DFT results

compound  system  functional  remark  homogeneous-switching coercive field from the path's steepest slope, forward [MV/cm]  ideal coercive field from the steepest point of the switching energy profile, backward [MV/cm]
wurtzite-structure AlN containing 8.33 at.% calcium and 8.33 at.% hafnium relative to total cations  (0001) film at +2% biaxial strain, one quasi-random Al40Ca4Hf4N48 cell, uniform polarization reversal through the layered hexagonal structure  PBEsol  the same calculation in r2SCAN+rVV10 missed its lab check; real films switch at far lower fields  20.1  19.2
polar orthorhombic (Pca21) ZrO2 with In on 6.25% of the cation sites and compensating vacancies on 1.56% of the O sites  (111) film at +2% biaxial strain, one quasi-random Zr30In2O63 cell, uniform polarization reversal with the polar and spacer layers swapping roles  LDA  the same calculation in r2SCAN+rVV10 missed its lab check; real films switch at far lower fields  6.2  6.0
polar orthorhombic (Pca21) HfO2 with Y on 12.5% of the cation sites and compensating vacancies on 3.12% of the O sites  (001) film at -2% biaxial strain, one quasi-random Hf28Y4O62 cell, uniform polarization reversal with the polar and spacer layers swapping roles  r2SCAN+rVV10  this method missed its lab check; includes an atom's hop to another site; real films switch at far lower fields  11.8  4.1
HfO2:(La,V) in the polar Pca2₁ phase, on 3.12% and 3.12% of cation sites respectively  stress-free, one quasi-random Hf30LaVO64 cell, uniform polarization reversal with the polar and spacer layers swapping roles  LDA  the same calculation in r2SCAN+rVV10 missed its lab check; another path to the same state is lower; real films switch at far lower fields  17.1  18.3
wurtzite Zn0.67Mg0.33O with La on 8.33% of the cation sites and compensating vacancies on 4.17% of the cation sites  stress-free, one quasi-random Zn26Mg16La4O48 cell, uniform polarization reversal through the layered hexagonal structure  r2SCAN  the same calculation in r2SCAN+rVV10 missed its lab check; includes an atom's hop to another site; real films switch at far lower fields  14.2  16.9
wurtzite Al0.75Sc0.25N co-doped with Ti on 8.33% of cation sites and C on 8.33% of anion sites  stress-free, one quasi-random Al32Sc12Ti4C4N44 cell, uniform polarization reversal through the layered hexagonal structure  PBEsol  the same calculation in r2SCAN+rVV10 missed its lab check; real films switch at far lower fields  9.2  6.4
Pca2₁ HfO2 with 6.25% Gd on cation sites, compensated by vacancies on 1.56% of O sites  (111) film at +2% biaxial strain, one quasi-random Hf30Gd2O63 cell, uniform polarization reversal with oxygen crossing the cation planes, through Pbcm  r2SCAN+rVV10  this method missed its lab check; real films switch at far lower fields  19.8  18.7
wurtzite Al0.75Sc0.25N with Ca on 8.33% of the cation sites and Ti on 8.33% of the cation sites  stress-free, one quasi-random Al28Sc12Ti4Ca4N48 cell, uniform polarization reversal through the layered hexagonal structure  PBEsol  the same calculation in r2SCAN+rVV10 missed its lab check; real films switch at far lower fields  8.7  7.0
ZrO2:(Ba,Ta) in the polar Pca2₁ phase, on 6.25% and 12.5% of cation sites respectively  stress-free, one quasi-random Zr26Ta4Ba2O64 cell, uniform polarization reversal through the tetragonal structure  r2SCAN+rVV10  this method missed its lab check; real films switch at far lower fields  10.7  10.7
polar orthorhombic (Pca21) ZrO2 with Sr on 6.25% of the cation sites and compensating vacancies on 3.12% of the O sites  (111) film at 0% biaxial strain, one quasi-random Zr30Sr2O62 cell, uniform polarization reversal with oxygen crossing the cation planes, through Pbcm  r2SCAN  the same calculation in r2SCAN+rVV10 missed its lab check; real films switch at far lower fields  16.5  15.5
HfO2:(Al,Nb) in the polar Pca2₁ phase, on 6.25% and 6.25% of cation sites respectively  (001) film at -2% biaxial strain, one quasi-random Hf28Al2Nb2O64 cell, uniform polarization reversal with oxygen crossing the cation planes, through Pbcm  r2SCAN  the same calculation in r2SCAN+rVV10 missed its lab check; real films switch at far lower fields  16.5  16.2
wurtzite AlN doped with 8.33% Y on the cation sites  (0001) film at -1% biaxial strain, one quasi-random Al44Y4N48 cell, uniform polarization reversal through the layered hexagonal structure  r2SCAN+rVV10  this method missed its lab check; real films switch at far lower fields  39.6  39.5